- aqueous [MoO(H3SiO4)(OH)2(H2O)2], distorted octahedral, doublet, ligand bound by 1 O, protonated at O ×3; ligand, in any protonation state: silicate: ωB97M-V/SMD//B3LYP-D4 with no outer waters Mo atomic spin density 0.96
- a-In-Ga-Zn-O (In:Ga:Zn = 1:1:4) containing an H_i defect, N = 156 atoms, sample 2, EF − E_CBM = 0, with respect to ½H2: HISS (remark: a learned potential made the glass; the activation energy is too high, to judge by measurements) formation plus migration energy for long-range diffusion, from the lowest-energy site, charge state +1 0.36 eV
- the reaction HI* → H* + I* on Ir(111) precovered with 13.6 F per nm², 1.03 nm² cell: rev-vdW-DF2 d(I–H) at the transition state for the bond being cleaved 1.77 Å, abs(ν_imag) at the TS, rigid slab 671 cm-1, net Bader charge on the adsorbate in the activated complex 0.66 e, ZPE difference between transition state and initial state -0.07 eV
- Al3Ru2 in I4/mmm, no. 139, vacancy-mediated migration of Sb, substitutional on the Al site, paired with V_Al: r2SCAN meta-GGA Bader charge of Sb in the lowest-energy configuration 0.31 e, Sb magnetic moment in the lowest-energy configuration 0 μB, relaxation volume in the lowest-energy state 0.0 Å^3, d_min(Sb-Ru) in the lowest-energy configuration 2.61 Å, d_min(Sb-Al) in the lowest-energy configuration 2.94 Å
- a-InGaO (In:Ga = 1:2), O atom (bonded to 1 In and 2 Ga; 3.28 Å from the defect) at interstitial H (charge +1; as a hydroxyl; nearest metals Ga at 2.3 Å, Ga at 2.5 Å, Ga at 2.6 Å, In at 2.8 Å and In at 2.9 Å): HSE06 on r2SCAN geometries (remark: such values missed their lab check; a learned potential made the glass) oxygen-17 quadrupolar coupling C_Q 5.22 MHz
- β-Si3N4(0001) surface with 6.0 NH2/nm² and 6.0 NH/nm², reaction N-Zr(NEtMe)3* + NH3 + NH3 → N-Zr(NH2)(NEtMe)2* + HNEtMe + NH3 (co-reactant's ligand exchange; following N-H* + Zr(NEtMe)4 → N-Zr(NEtMe)3* + HNEtMe; the grafted Zr is bonded to one NH and one NH2 of the surface), periodic cell with a 1.50 nm² cross section: r2SCAN+rVV10 highest occupied level of the slab relative to the vacuum level before the reaction -4.26 eV, slab LUMO energy relative to vacuum before the reaction step -1.07 eV, change in outward dipole moment per cell from the initial surface to the transition state 0.28 e Å
- silicon carbodiimide nitride in Aea2, no. 41, Pt-for-Si substitution: HSE06 hybrid DFT most positive stable charge state 1 e
- wurtzite zinc oxide in P63mc, no. 186, Co-for-Zn substitution, neutral defect with 3 unpaired electrons, concentration 1 × 10²⁰ cm⁻³, directionally averaged: PBEsol (partly with r2SCAN force constants) + T-matrix and Boltzmann transport (remark: the same calculation in r2SCAN missed its lab check; leaves out scattering by the defect's spin or reorientation; the change in the bonds probably reaches beyond the atoms calculated; sensitive to a small gap between the defect's levels) lattice thermal conductivity κL at 200 K 76.1 W m⁻¹ K⁻¹, lattice thermal conductivity κL at 400 K 31.2 W m⁻¹ K⁻¹, lattice thermal conductivity κL at 600 K 18.5 W m⁻¹ K⁻¹
- reaction Al(N(CH3)2)3I* → Al(N(CH3)2)3* + I* on Al/Cu-terminated θ-CuAl2(101): harmonic transition-state theory on rev-vdW-DF2 (remark: this method missed its lab check on barriers) log10 k_fwd (s⁻¹) at 200 °C 7.4, log10 k_fwd (s⁻¹) at 300 °C 8.5, log10 k_fwd (s⁻¹) at 400 °C 9.2, log10 of the reverse reaction rate per site in s⁻¹ at unit coverages and 300 °C 3.1
- a-InZnO (In:Zn = 1:2), O atom (of those within 4 Å) whose 1s level changes most at interstitial H (charge -1): HSE06 on r2SCAN geometries (remark: such values missed their lab check; a learned potential made the glass; some sites may ionize in a larger cell; some sites aren't minima in HSE06; some sites include a lasting rearrangement of the glass; most sites probably have a lower form) absolute value of C_Q(¹⁷O), averaged over 28 sites 3.17 MHz, minimum absolute nuclear quadrupole coupling constant C_Q of oxygen-17 among 28 sites 1.12 MHz, largest absolute ¹⁷O NQCC (C_Q) of 28 oxygen sites 6.35 MHz, spread (1 s.d.) in the absolute value of the nuclear quadrupole coupling constant C_Q of ¹⁷O among 28 sites 1.41 MHz, mean absolute nuclear quadrupole coupling constant C_Q of oxygen-17 across the 10 sites bonded to 2 indium and 2 zinc neighbours 3.01 MHz, average absolute quadrupolar coupling constant C_Q of O-17, 3 sites bonded to 3 In 5.81 MHz
- alpha-Al2O3 in R-3c, Cl on O's site next to Mg on Al's site, charge 0, atom: Al with 5 O at 1.78 to 2.01 Å and 1 Cl at 2.12 Å, 2.1 Å from the defect: PBEsol ΔSCF on r2SCAN geometries (remark: such values missed their lab check, which had only other elements) Al 2p XPS chemical shift relative to the defect-free host 0.06 eV
- magnesium oxide in Fm-3m, no. 225, F–Sc defect pair (F_{O}–Sc_{Mg}), charge +1, spin 1/2, about C2v symmetry, nucleus: O with 5 Mg at 2.04 to 2.12 Å and 1 Sc at 2.16 Å, 2.16 Å from the atom with the most spin: r2SCAN on HSE06 geometries ¹⁷O NQCC -0.72 MHz, Voronoi atomic spin population ρ 0.040 electrons
- a-InGaZnO (In:Ga:Zn = 2:1:3), Zn atom (bonded to 4 O; 3.66 Å from the defect) at an O vacancy holding one H (charge -1; as H on metal; the missing O was bonded to 2 In and 2 Zn; nearest metals In at 2.2 Å, In at 2.3 Å, Zn at 2.4 Å, Ga at 2.9 Å and Zn at 3.0 Å): r2SCAN meta-GGA (remark: such values missed their lab check; a learned potential made the glass; it may ionize in a larger cell; metals trap two of the electrons, and in HSE06 such forms are almost never as stable as charge +1) nuclear quadrupole coupling constant C_Q of ⁶⁷Zn -26.1 MHz, quadrupolar asymmetry parameter ηQ 0.70
- NbC in Fm-3m, Re migration by the vacancy mechanism, on Nb's site, paired with a vacancy of Nb: r2SCAN meta-GGA (remark: not checked against measurements; activation energies built on it missed their lab check) migration barrier in all three dimensions 4.32 eV, highest saddle-point energy for solute jumps, relative to the most stable solute–vacancy pair 3.64 eV
- bare CoSi2(111), ending in a Si-Co-Si trilayer, ordered monolayer of the phosphonic acid C8H19O3P (R-PO(OH)2 → RPO3H* + ½ H2, R = octyl), 3.28 molecules per nm², 2 per cell: r2SCAN+rVV10 on rev-vdW-DF2 geometries (remark: not checked against measurements; includes a rearrangement of the surface) energy change per molecule on reaction of the gas with the uncoated surface (negative if energy is released) -2.88 eV
- (0001) slab in vacuum with 6 cation layers cleaved from bulk wurtzite GaN (space group P6_3mc), 2 by 2 cell, the positive face taking up 2 Cl⁻ and the negative face the same number of H⁺ for every 35 Å²: LDA on r2SCAN+rVV10 geometries (remark: not checked against measurements; unsure, as the film's gap is nearly or fully closed in r2SCAN+rVV10; includes the effect of the field from its faces' net charge) surface excess energy per unit area relative to the parent crystal and gaseous HCl at 0 K, averaged over both sides 0.745 J/m², relative energy (bulk P63mc wurtzite plus free HCl at 0 K set to zero) 136.1 meV per cation, adsorption energy ΔE_ads of HCl on the bare slab, normalized per pair of surface charges added (negative if stabilizing) -5.433 eV
- silicon-rich hydrogenated amorphous silicon nitride (SiN:H) with 13% H (modelled as Si52N56H16), reaction Si-Si + NH3 → Si-NH2 + H-Si of one molecule with one Si-Si bond, at one 2.34 Å bond picked as typical, with the attacked Si bonded to 3 N and 1 Si, and the leaving Si to 2 N and 2 Si at angles of 98°, 118° and 121° to the bond: PBE0-D3(BJ) on r2SCAN+rVV10 geometries (remark: the same calculation in r2SCAN+rVV10 missed its lab check on reaction energies; the glass is a bond-switching model; other bonds change too) reaction energy ΔE referenced to the isolated molecule and the bare glass, negative if favorable 0.88 eV
- amorphous In-Ga-Zn oxide (In:Ga:Zn = 2:1:2), O atom (bonded to 2 In and 1 Ga; 3.16 Å from the defect) at an O vacancy (charge +2; the missing O was bonded to 1 In, 1 Ga and 1 Zn; nearest metals Ga at 1.9 Å, Zn at 2.0 Å, In at 2.6 Å, Ga at 3.3 Å and Ga at 3.3 Å): r2SCAN meta-GGA (remark: not checked against measurements; a learned potential made the glass; includes a lasting rearrangement of the glass; without the cell's charged background, about 0.2 eV higher per unit of positive charge; with the core hole its sign may differ) O 1s binding energy shift without final-state effects, relative to the O average in the defect-free film 0.22 eV, defect-induced initial-state shift in the O 1s binding energy of the same atom 0.23 eV
- W/o-ZrO2/W stack in short circuit ((001)-oriented Pca2_1 film, (110)-oriented metal), 8 cation planes thick, bcc W strained to fit the film, abrupt single-domain model, polarization counted from cubic fluorite, with 1 O removed for each outermost cation at its top interface, at the bottom electrode: spin-polarized r2SCAN+rVV10 on geometries relaxed without spin (remark: the same calculation in r2SCAN+rVV10 missed its lab check; includes any change in the interface's bonding) electron barrier change ΔΦn upon polarization switching (away from the electrode minus toward it) -0.53 eV
- alpha-cristobalite SiO2 (101) surface carrying 4.9 × 10¹⁴ single silanols/cm², band of the Hf-O stretch of OH bonded to Hf (mixed with the Zr-O stretch of O bonded to Hf and Zr; one mode per cell) at the reacting site after the step Hf-O-H* + ZrCl4 → Hf-O-ZrCl3* + HCl (earlier: HfCl4 binds at O-H and loses Cl as HCl, then H2O replaces the grafted group's Cl with OH, releasing HCl (three times)), lateral cell size 1.6 nm²: rev-vdW-DF2 (remark: not checked against measurements; the product may have lower forms; less sure, as it couples to atoms that were held) IIR per cell (E ⊥ surface) 4.2 km/mol
- fluorinated rutile GeO2(110), with 5.6 terminal F and 5.6 bridging F per nm², after adsorbing 1.9 HF per nm², reaction HF(g) → HF(surface, split or whole), 1.07 nm² cell: r2SCAN+rVV10 (remark: not checked against measurements; sensitive to the slab's thickness) mean energy change of the reaction on going from zero to this coverage -0.40 eV, average ΔE of reaction over the coverage range from 0.9 per nm² to the present coverage -0.44 eV
- a Si dangling bond (backed by three Si) with added O near the interface of Al2O3 on Si(001), 0.9 Å into the Si from interface 1, the upper (001) face of Si against Al2O3: HSE06 hybrid DFT (remark: one site in one model; the passivant also bonds to other atoms) net spin moment, q = -1 0.00 μB, O–Si bond length, the shortest bond of the O atom, in charge state -1 1.591 Å, IAO atomic charge of O for the defect in charge state -1 -0.90 e
- step in which adsorbed Rh(CH3)(PF3)2 and adsorbed H react to give adsorbed Rh(PF3)2 and adsorbed CH4 on Rh(100): harmonic transition-state theory on RPBE//rev-vdW-DF2 (remark: a bond is so stretched that an adsorbate may be little more than its pieces; the barrier may be far too high, as the path may not begin at the reactant's lowest pose) log10 of the forward rate constant in s⁻¹ at 200 °C, per site at unit coverages 7.4, log10 of the forward rate constant in s⁻¹ at 300 °C, per site at unit coverages 8.4, log10 of the forward rate constant in s⁻¹ at 400 °C, per site at unit coverages 9.2
- NbB2 in P6/mmm, Y migration by the vacancy mechanism, on Nb's site, paired with a vacancy of Nb: PBEsol on r2SCAN geometries (remark: not checked against measurements; activation energies built on it missed their lab check) Em in the (001) plane 6.33 eV, upper bound on the migration barrier for three-dimensional diffusion 10.05 eV, highest saddle-point energy for solute jumps, relative to the most stable solute–vacancy pair 5.54 eV
- clean ruthenium (0001) surface, ordered monolayer of the sulfonic acid C6H6O3S (R-SO3H → RSO3* + ½ H2, R = phenyl), molecular coverage 3.97 nm⁻², 2 per periodic cell: optB88-vdW on rev-vdW-DF2 geometries (remark: this kind of calculation missed its lab check; such changes were mostly too negative; noisy by about 0.05 eV) WF shift vs. uncoated substrate -2.85 eV
- sphalerite-type GaN with Be and Zr occupying 16.7% and 16.7% of the cation sublattice, respectively, unstressed, disorder represented by a single Ga32Be8Zr8N48 quasirandom cell: r2SCAN+rVV10 cell volume per cation 22.65 Å^3
- amorphous Ga-Zn oxide (Ga:Zn = 1:5), O atom (bonded to 4 Zn at 1.89 to 2.04 Å), defect-free, quenched sample 4: HSE06 on r2SCAN geometries (remark: such values missed their lab check; a learned potential made the glass) oxygen-17 quadrupolar coupling C_Q 2.06 MHz
- the gas-phase protolysis Pt(MeCp)(CH3)3 + HBr → Pt(MeCp)(CH3)2Br + CH4: ωB97X-D3(BJ) interatomic distance R(Pt-Br) of the newly created bond in the first product 2.44 Å, BO_Mayer(Pt–Br) of the new bond in product 1 0.75, Hirshfeld stockholder charge on the first product's platinum atom 0.48 e, new H–C bond length in the second product 1.10 Å, second-product Mayer bond order for the newly created H–C bond 1.00
- a-InGaZnO (In:Ga:Zn = 1:2:1), Ga atom (bonded to 4 O; 3.17 Å from the defect) at interstitial H (charge -1; as H on metal; nearest metals Zn at 1.6 Å, Ga at 1.8 Å, Ga at 2.6 Å, Ga at 3.2 Å and In at 3.2 Å): HSE06 on r2SCAN geometries (remark: such values missed their lab check; a learned potential made the glass; usually not the lowest form at this charge; includes a lasting rearrangement of the glass; the sign means little, as η is near 1) NQCC C_Q for Ga-71 16.2 MHz
- pristine TiN(100), C atom (bonded to 3 H and C) of intact adsorbed HNEtMe, adsorbed at a surface density of 0.86 × 10¹⁴ per cm²: r2SCAN+rVV10 min. C-H bond distance 1.09 Å, longest C–H bond length 1.10 Å, bonded C–C distance 1.52 Å, height above the topmost non-hydrogen atom of the adsorbate-free surface 3.1 Å
- galena (PbS) in Fm-3m, interstitial Ru: HSE06 hybrid DFT nearest-neighbour Ru–S distance, charge state +3 2.38 Å, nearest-neighbour Ru–S distance, charge state +2 2.43 Å, nearest-neighbour Ru–S distance, charge state 0 2.38 Å
- zinc-blende ZnSe in F-43m, no. 216, Bi-for-Zn substitution, using elemental reference phases for the atomic chemical potentials: rev-vdW-DF2 with HSE06 band edges (remark: not converged with the cell's size; not checked against measurements) defect formation energy at mid-gap 2.09 eV, preferred defect charge q with the electron chemical potential at mid-gap 1 e